DFT results

At the rev-vdW-DF2 level, the CH3OH adsorbate on the Mo(110) slab with a pre-existing adlayer of 2.3 Cp rings/nm² (in-plane cell area 1.75 nm²) (remark: this method missed its lab check on clean surfaces; the clean surface's cell may differ in width) shows an adsorption energy difference from the bare surface (positive if weaker) of 0.10 eV.
According to rev-vdW-DF2, NH2 coadsorbed with EtCp on Ru(0001) (EtCp preadsorbed at 1.9 nm⁻²) (in-plane cell area 1.59 nm²) (remark: this method missed its lab check on clean surfaces; the clean surface's cell may differ in width) has an adsorption energy difference from the bare surface (positive if weaker) of 0.23 eV.
According to optB88-vdW//rev-vdW-DF2, H2 adsorbed on the Rh(111) surface precovered with 6.0 × 10^14 I atoms/cm² (in-plane cell area 1.01 nm²) (remark: the same calculation in rev-vdW-DF2 missed its lab check on clean surfaces; it may split as it lands) has an adsorption energy difference from the bare surface (positive if weaker) of 0.18 eV.
At the rev-vdW-DF2 level, NH2 adsorbed on Ir(111) precovered with 3.1 acac per nm² (1.61 nm² cell, acac: acetylacetonate) (remark: this method missed its lab check on clean surfaces; the layer rearranges into a lower form than its reference; the layer has a lower arrangement that the search missed; the search may have missed a lower arrangement of the layer; the clean surface's cell may differ in width) shows an adsorption energy difference from the bare surface (positive if weaker) of 0.77 eV.